Within HSE06, substitutional O on the N site paired with an Al vacancy defect in w-AlN (charge 0, spin 1, about Cs symmetry, nucleus: N with 3 Al at 1.87 to 1.88 Å, with the most spin, mean of 2 alike) is found to have a local p-channel spin population (PAW-sphere projection) of 0.484 electrons.
Interstitial Co in hexagonal GaN (charge +2, spin 3/2, about C3v symmetry, nucleus: N with 4 Ga at 1.98 to 2.00 Å, 2.41 Å from the atom with the most spin, mean of 3 alike) was studied in HSE06, where its local p-channel spin population (PAW-sphere projection) equals 0.033 electrons.